Calculated properties

According to TASK, Ge5Te6 (space group R-3m, no. 166) ((0001) biaxial strain, ε = +1%) has a near-Fermi-level density of states (DOS, window half-width ≈ 0.4 eV) of 0.414 states/eV per atom.

According to CAM-B3LYP, MgVO3 (space group Cmcm, no. 63) ((100) biaxial strain, ε = +1.6%) has a calculated electronic band gap of 7.54 eV.